Calculated properties

According to the relaxation of a second structure type (r2SCAN), half-Heusler MgPtSb has an Eg(ZrBeSi-type) − Eg(original phase) at the DFT level of 0.00 eV and a relative volume change on going to the ZrBeSi-type phase of -5.7 %. At the the relaxation of a second structure type (r2SCAN) level, half-Heusler yttrium platinum antimonide shows an Eg(ZrBeSi-type) − Eg(original phase) at the DFT level of -0.46 eV and a relative volume change on going to the ZrBeSi-type phase of -3.3 %.